First-principles data

At the HSE06 hybrid DFT level, the TaY2LaO7 (110) surface (Cmcm) (terminated by a half-occupied layer of O over 3 O, from the bulk band edges) shows an ionization potential of 7.9 eV.

According to HSE06 hybrid DFT, the YCoC6N6 (0001) surface (P6_3/mmc) (terminated by a half-occupied layer of Co over 3 C, from the bulk band edges) has an ionization potential of 8.6 eV.

At the r2SCAN+U level, the Os3MnLa5O16 (010) surface (P-1) (terminated by 2 O over 2 O and OsO, from the bulk band edges) shows an ionization potential of 5.8 eV.

At the HSE06 hybrid DFT level, the (100) surface of C14H16Ag2F6N6O8S2 (C2/m) (ending in 2 H over 2 C and ON2, from the bulk band edges) shows an ionization potential of 5.0 eV.

According to r2SCAN+rVV10, the In2BaAs2 (001) surface (P2/m) (terminated by In over As, from the bulk band edges) has an ionization potential of 3.4 eV.

According to HSE06 hybrid DFT, the CdLi2SiS4 (120) surface (Pmn2_1) (terminated by Li over S, Cd, a half-occupied layer of S and S, from the bulk band edges) has an ionization potential of 6.6 eV.

According to HSE06 hybrid DFT, the (11-23) surface of huntite-type YGa3(BO3)4 (R32) (ending in half a plane of O over half a plane of Ga, B, 2 O, half a plane of O, O, half a plane of B, Ga, 2 O, 2 O, B (out of BO) and 2 Ga, from the bulk band edges) has an ionization potential of 8.6 eV.

According to HSE06 hybrid DFT, the (100) surface of Al2GeO5 (Cmcm) (ending in Al2GeO5 over Al2GeO5, from the bulk band edges) has an ionization potential of 8.0 eV.

At the HSE06 hybrid DFT level, the (010) surface of Ca3SiO (Pnma) (ending in half a plane of Ca over O, from the bulk band edges) (remark: The ionisation energy lies outside the usual range, so it may be wrong) shows an ionization potential of 1.6 eV.

At the r2SCAN meta-GGA level, the (100) surface of La5Nb2O12 (C2/m) (ending in 2 La over 4 O, from the bulk band edges) (remark: The ionisation energy lies outside the usual range, so it may be wrong) shows an ionization potential of 1.6 eV.

According to HSE06 hybrid DFT, the BiTeSe (20-1) surface (C2/m) (terminated by Se over Te, from the bulk band edges) has an ionization potential of 5.2 eV.

According to r2SCAN meta-GGA, the ScY2N3 (10-10) surface (P-3m1) (terminated by YN over ScN, from the bulk band edges) has an ionization potential of 3.4 eV.